First-principles data

We ran r2SCAN ΔSCF on HSE06 geometries on a Si atom (bonded to 1 P at 2.34 Å and 3 Si at 2.35 to 2.40 Å; bonded to the added P; 0.8 Å into the Si from the interface) at a Si dangling bond (backed by two O and one Si) with P in place of the Si (charge 0; 1.5 Å into the amorphous SiO2 from the interface) in a stack of SiO2/Si(110) (remark: atoms' shifts narrowly missed their lab check; one small model of the interface; the frozen core made Si's shifts 12% too large in test molecules) and found that its core-level Si 2p binding-energy shift (relative to the same atom without the defect) is 0.07 eV.